Simulation summary

Formula & Symmetry & System & Method & Remark & Result \\
\hline
abstraction reaction SiH$_4$ + O → SiH$_3$ + OH in the gas phase & - & - & PW6B95-D3(BJ)//ωB97X-D3(BJ) & - & Δ$_r$H(298 K) -45.2 kJ mol⁻¹ \\
gaseous CoF & - & - & PBE0-D3(BJ) & - & energy of the quintet relative to the triplet 6.6 kJ/mol \\
the aqueous equilibrium [Ge(OH)4] + C3H6O3 ⇌ [Ge(C3H4O3)(OH)2(H2O)] + H2O & - & ligand, in any protonation state: L-lactate & DLPNO-CCSD(T)/CBS//B3LYP-D4 plus ωB97M-V/SMD solvation with no outer waters & not checked against measurements, and ωB97M-V/SMD's mean absolute error on binding constants is 8.1 log units & log K$_{eq}$ at 25 °C -1.6 \\
3C-CSi & F$\bar{4}$3m & $\mathrm{H_{i}}$–$\mathrm{V_{C}}$ complex, 3C polytype, charge 0, spin 1/2, about C2v symmetry, nucleus: Si with 4 C at 1.89 Å, 3.01 Å from the atom with the most spin, mean of 2 alike & DD-PBE0 on HSE06 geometries & the isotropic part lacks core polarization & isotropic part of the ²⁹Si hyperfine tensor -21.4 MHz; ²⁹Si anisotropic hyperfine parameter b (with A∥ = a + 2b) -2.16 MHz \\
rutile cell of 8 TiO$_2$ formula units with 2 Ti replaced with Sc and 1 O atom removed & - & lowest-energy configuration found, (101) film coherently strained to IrO$_2$, space group P1, ideal rutile axes & LDA & not checked against measurements & lattice parameter a 4.604 Å; unit-cell edge length b 4.442 Å; unit-cell edge length c 3.044 Å; V$_f$.u. 31.06 Å³; maximum deviation of the cell angles from 90° 3.2 ° \\
amorphous InGaZnO4 & - & O atom (bonded to 1 In and 2 Zn; 3.50 Å from the defect) at an O vacancy (charge +2; the missing O was bonded to 2 In and 1 Zn; nearest metals Zn at 2.0 Å, In at 2.1 Å, In at 2.3 Å, Zn at 2.7 Å and Zn at 3.1 Å) & LAK on r²SCAN geometries & such values missed their lab check; a learned potential made the glass & ¹⁷O C_Q 3.94 MHz \\
half-monolayer (2×1)-O structure on Mo(110), with O in threefold-coordinated hollows, after adsorbing F at an areal density of 3.6 × 10¹⁴ cm⁻² & - & removal of one surface atom as MoOF4(g), in-plane supercell area: 1.12 nm2 & RPBE//r²SCAN+rVV10 & not checked against measurements; an upper bound & removal energy at the easiest site found, with any ligands taken from the surface 4.18 eV \\
electron-induced ion-pair dissociation of gaseous Co(CO)$_2$(NO)(N$_2$) into N$_2$⁺ and Co(CO)$_2$(NO)⁻ & - & - & PBE0-D3(BJ)//ωB97X-D3(BJ) & not checked against measurements & E$_{th}$ (thermochemical, 0 K) 14.54 eV \\
bare Mo(110) versus amorphous SiO2 with 4.1 OH per nm² & - & initial uptake of MoOCl4 after the inhibitor acetylacetone (enol) (100 Pa; a layer with a one-molecule gap in each cell wherever it stays), precursor at 10 Pa & transition-state theory on rev-vdW-DF2//r²SCAN+rVV10 (no better than guessing on published processes) & this method missed its lab check on sticking probabilities; first steps on ideal surfaces, not a film's selectivity; one patch of a glass that a learned potential made; the slab has a lower form; this approach missed its lab check on selectivity; uptake on Mo(110) may be too high & log10 of the uptake rate ratio of Mo(110) to SiO$_2$ at 250 °C 2.3; log10 of the uptake rate ratio of Mo(110) to SiO$_2$ at 400 °C 2.9; log10 of the uptake rate ratio of Mo(110) to SiO$_2$ at 550 °C 3.2 \\
beta-Si3N4 & P63/m & interstitial Ag, net spin 1 μB at charge -2 and 0 μB at charge -3 & HISS & one charge is never the lowest (negative U); such values missed their lab check & optical ionization energy (vertical) for electron detrapping from charge -3 1.55 eV; classical (Franck-Condon) emission energy for radiative hole capture at charge -3 5.07 eV \\
loss of one I atom from adsorbed AlFI$_3$ to the Al/Ir-terminated IrAl(110) surface, leaving AlFI$_2$* and I* & - & - & harmonic transition-state theory on optB88-vdW//rev-vdW-DF2 & the same calculation in rev-vdW-DF2 missed its lab check on barriers; a bond is so stretched that an adsorbate may be little more than its pieces; the saddle has no imaginary mode on a rigid slab; the barrier may be too low, as DFT didn't follow the whole path & log10 of the forward rate constant in s⁻¹ at 200 °C 12.0; log10 of the forward rate constant in s⁻¹ at 300 °C 12.1; log10 of the forward rate constant in s⁻¹ at 400 °C 12.1 \\
*(CH$_3$)$_3$CNH$_2$ + *O → *CH$_3$C(CH$_2$)(CH$_3$)NH$_2$ + *OH on W(110) & - & - & harmonic transition-state theory on optB88-vdW//rev-vdW-DF2 & the same calculation in rev-vdW-DF2 missed its lab check on barriers & common logarithm of the rate constant of the forward reaction in s⁻¹ per site, at 200 °C and unit coverages -2.9; common logarithm of the rate constant of the forward reaction in s⁻¹ per site, at 300 °C and unit coverages -0.3; common logarithm of the rate constant of the forward reaction in s⁻¹ per site, at 400 °C and unit coverages 1.5; common logarithm of the rate constant of the back reaction in s⁻¹ per site, at 300 °C and unit coverages 6.7 \\
a-Al$_2$O$_3$ slab with 7.2 surface OH per nm² & - & bis(ethylcyclopentadienyl)ruthenium adsorbed on a full inhibitor layer of ethanol (bound by EtOH + OH* → C2H5O* + H2O; 5.4 per nm²), less one molecule per cell,, 1.11 nm² periodic slab model & r²SCAN+rVV10 & not checked against measurements; one patch of a glass that a learned potential made; the slab has a lower form & molecular E$_{ads}$, negative for exothermic adsorption -0.86 eV \\
gaseous ZnF(OH) & - & name: fluoro(hydroxo)zinc & ωB97M-V//ωB97X-D3(BJ) & - & proportion of O 2p character in the vertically ionised molecular orbital 92 %; root-mean-square radius of the orbital emptied on vertical ionisation 1.1 Å \\
*SiHF$_3$ → *SiHF$_2$ + *F on Mo$_3$Si(110) (Si-terminated) & - & - & rev-vdW-DF2 & this method missed its lab check & reaction barrier measured from the adsorbed reactant 0.72 eV; E$_a$,app (from the gas-phase reactant) -0.06 eV \\
HCN on α-cristobalite SiO$_2$(101) with 4.9 single silanols per nm² & - & adsorbed without dissociation, 0.61/nm² & r²SCAN+rVV10 & - & shortest O-H···N hydrogen bond length, from surface H to acceptor N 1.87 Å; largest change in d(C–H) from the free to the adsorbed molecule 0.012 Å; largest change in d(C–N) from the free to the adsorbed molecule -0.001 Å \\
the reaction CH2NCH* + O* → CH2NC* + OH* on Cu(111) & - & - & r²SCAN+rVV10//rev-vdW-DF2 & the same calculation in rev-vdW-DF2 missed its lab check & ΔE‡ from the separately adsorbed reactants 0.75 eV \\
the Si vacancy on Si-terminated MnP-type IrSi(011) & - & ideal cut, lowest-energy termination & PBEsol & the same calculation in r2SCAN missed its lab check on pure metals' adatoms; the perfect crystal would probably distort at 0 K; the crystal distorts easily, so it may depend on the cell & migration energy barrier transverse to [100] 1.57 eV \\
the gas-phase dissociative ionization e⁻ + InMe3(PH3) → InMe3 + PH3⁺ + 2 e⁻ & - & - & B2GP-PLYP-D3(BJ)//ωB97X-D3(BJ) & not checked against measurements & E$_{th}$ (thermochemical, 0 K) 10.04 eV \\
Ru(0001) (clean surface) & - & reaction HfCp(NMe2)3 → C11H22HfN3* + H* (by C-H scission; HfCp(NMe2)3 = (cyclopentadienyl)tris(dimethylamido)hafnium) at a full inhibitor layer of methanethiol (bound by MeSH → CH3S* + ½ H2; 6.3 per nm²), less one molecule per cell,, in-plane cell area 1.57 nm², pressure of the gas 10 Pa & transition-state theory on r²SCAN+rVV10 & not checked against measurements; assumes that the H is carried off; the inhibitors move aside, over an unknown barrier; with estimated vibrations & common logarithm of the net per-site reaction rate in s⁻¹ at 150 °C, competition from other reactions ignored -5.1; common logarithm of the net per-site reaction rate in s⁻¹ at 250 °C, competition from other reactions ignored -5.4; common logarithm of the net per-site reaction rate in s⁻¹ at 350 °C, competition from other reactions ignored -5.7 \\
reaction Ir(MeCp)(cod)* → Ir(cyclo[CCH2CH2CHCHCH2CH2CH])(MeCp)* + H* on Ir(111) precovered with 1.2 (MeCp) per nm² & - & 1.61 nm² cell, cod: 1,5-cyclooctadiene & harmonic transition-state theory on r²SCAN+rVV10//rev-vdW-DF2 & the same calculation in rev-vdW-DF2 missed its lab check on clean surfaces' barriers; the barrier may be too high, as the path starts above the reactants' lowest state; may be too fast, as any rise to the separated fragments isn't counted & log10 of the forward rate constant in s⁻¹ at 200 °C 7.5; log10 of the forward rate constant in s⁻¹ at 300 °C 8.1; log10 of the forward rate constant in s⁻¹ at 400 °C 8.6 \\
an isolated pair of neutral Ca and Zn atoms & - & lowest electronic state found & scalar-relativistic r²SCAN & - & E(next) − E(lowest) for the electron configurations found at R = 1.6 Å 0.47 eV; E(next) − E(lowest) for the electron configurations found at R = 1.8 Å 0.10 eV; E(next) − E(lowest) for the electron configurations found at R = 2 Å 0.26 eV; E(next) − E(lowest) for the electron configurations found at R = 2.2 Å 0.57 eV; E(next) − E(lowest) for the electron configurations found at R = 2.4 Å 0.23 eV; E(next) − E(lowest) for the electron configurations found at R = 2.6 Å 0.06 eV \\
amorphous HfO2 with 6.7 F per nm² & - & reaction aniline → NHPh* + H* (by N-H scission), 1.19 nm² cell & r²SCAN+rVV10 & one patch of a glass that a learned potential made; the slab has a lower form & H–O separation at the saddle point for the bond that forms 1.15 Å; N–Hf separation at the saddle point for the bond that forms 2.31 Å; N–H separation at the saddle point for the bond that breaks 1.36 Å; minimum possible magnitude of the transition state's imaginary frequency 622 cm^-1 \\
amorphous In-Ga-Zn oxide (In:Ga:Zn = 1:1:2) & - & Ga atom (neighbours O at 1.83, 1.83, 1.85 and 1.89 Å; nearest metal Ga at 2.87 Å; 2.71 Å from the defect) at interstitial H (charge 0; as H on metal; nearest metals Zn at 1.8 Å, Ga at 2.7 Å, Zn at 2.9 Å, In at 2.9 Å and In at 3.2 Å) & HSE06 on r²SCAN geometries & a learned potential made the glass; the structure isn't a minimum in HSE06; this form is never the stable one in HSE06 & l = 0 component of the spin population in the atom's PAW augmentation sphere -0.001 electrons; p contribution to the atom's net spin in its projector augmented-wave (PAW) sphere -0.002 electrons; d contribution to the atomic spin moment inside the PAW sphere -0.001 electrons \\